With DFT (r2SCAN), we obtain for an O atom (bonded to 1 In, 1 Ga and 2 Zn; 3.95 Å from the defect) at interstitial H (charge +1; as a hydroxyl; nearest metals Zn at 2.5 Å, In at 2.6 Å, Zn at 2.6 Å, In at 2.8 Å and In at 3.0 Å) in amorphous InGaZnO4 of low density (4.75 g/cm³) (remark: such values missed their lab check; a learned potential made the glass) a ¹⁷O quadrupole coupling constant (C_Q) of 2.68 MHz and a quadrupolar asymmetry parameter η_Q of 0.40.